Calculated properties

compound; space group; system; method; calculated VBM–CBM gap [eV]
HfZrN2; P4mm; -2% biaxial strain in the (001) plane; GGA-PBEsol; 0.00